compound; symmetry; system; functional; remark; energy of substitution [eV]
Ti2Ge; P31m; Al substituting for Ge (site 1 of 2), 1 in 9; PET-OMat-S (machine-learned potential); -; 1.46
AlGaNP; Cm; Sb_P center (site 2 of 3), 1 in 9; LDA; doubtful: it includes the strain energy of another functional's geometry; 2.49
CaScGa; P4/nmm; Ge substituting for Ga, 1 in 8; PBEsol; -; -0.81
MgAgAs-type PtTiGe; -; Sr_Ti center, 1 in 8; HSE06; doubtful: it includes the strain energy of another functional's geometry; 3.45
kyanite (Al2SiO5); -; Li_Si center (site 2 of 2), 1 in 8; PBEsol; doubtful: the cell isn't fully relaxed; 9.93
barium metavanadate (BaV2O6); C2/m; P_O center (site 2 of 3), 1 in 36; HSE06; doubtful: it includes the strain energy of another functional's geometry; 5.61
SrZnO2; R-3m; N substituting for O, 1 in 14; r2SCAN; -; 5.25
niobium hemicarbide (Nb2C); P-3m1; Zr_Nb center, 1 in 18; r2SCAN; -; -0.02
ordered In0.75Al0.25P0.625As0.375; P1; Sn_P center (site 3 of 5), 1 in 10; r2SCAN; -; 1.82
InGa2P3; P3m1; Si substituting for Ga (site 3 of 4), 1 in 12; PET-MAD-S 1.6 (machine-learned potential); -; 0.92
Rb2PdO2; Cmc21; Ba substituting for Rb (4-fold site), 1 in 12; LDA; doubtful: it includes the strain energy of another functional's geometry; -0.84
Cr2La2C3; C2/m; Cu_Cr center, 1 in 8; HSE06; doubtful: it includes the strain energy of another functional's geometry; 0.27
Ti3Ta2Al2C3; R3m; Hg substituting for Al (next to 6 Al, 3 Ta and 3 Ti), 1 in 8; r2SCAN; -; 0.92
SnHfSrRaO6; F-43m; K_Ra center, 1 in 4; PET-MAD-S 1.6 (machine-learned potential); -; 2.42
Rb2NaAs; P63/mmc; Te substituting for As, 1 in 8; r2SCAN; -; -1.13
ZrCu2Ga; Fm-3m; Si substituting for Ga, 1 in 8; BEEF-vdW; -; 0.50